Simulation summary

crystal  system  theory  remark  result
Si vacancy near the interface of a SiO₂ layer on 4H-SiC(1-100)  d = 1.1 Å into 4H-SiC (interface 2), bonds to 3 C + 1 O  HSE06  one site in one model; its rebonding leaves an atom further out short of a bond; this method missed its lab check  A_iso(C-13) at the site of maximum spin density, q = -3 58.1 MHz
F-substituted OH/Si(111) (one OH atop each outermost Si, 7.8 OH per nm² replaced)  removal of one surface atom as SiF4(g), 1.15 nm² surface cell  HSE06//r²SCAN+rVV10  not checked against measurements; an upper bound  ΔE_removal at the most favorable site found, with any ligands drawn from the surface 4.84 eV